Computed values

[r2SCAN] HfTiN [Cmmm]: D_calc = 9.64 g/cm3, E_hull (compound itself excluded from the hull) = 19 meV/atom, cohesive energy = 6.67 eV atom⁻¹, DOS at the Fermi level = 0.42 per eV per atom
[r2SCAN] tantalum oxide (Ta2O5) [I-4m2], (105) surface plane: surface energy σ = 0.97 J/m²
[r2SCAN0] barium zinc palladium fluoride (BaZn6Pd7F42) [R-3]: net magnetization = 0.00 μB/atom
[r2SCAN] Mg3Ga8Al2Sn3P16 [P23]: D_calc = 3.63 g/cm3, E_hull (compound itself excluded from the hull) = 20 meV/atom, cohesive energy = 3.58 eV atom⁻¹
[r2SCAN+U] MoB2O6 [Pmn2_1], (010) surface plane: VBM depth below vacuum = 8.05 eV
[r2SCAN] V2FePd3 intermetallic [P4/mmm], Va(Fe)[0] center, Fe-rich conditions: energy of formation = 1.29 eV
[r2SCAN] tantalum beryllium silicide (Ta3Be2Si) [Pnma]: D_calc = 11.95 g/cm3, E_hull (compound itself excluded from the hull) = 16 meV/atom, cohesive energy = 6.51 eV atom⁻¹, DOS at the Fermi level = 0.35 per eV per atom
[r2SCAN+rVV10] CuIn2VSe4 [C2], neutral Cu vacancy, Cu-rich: energy of formation = 0.75 eV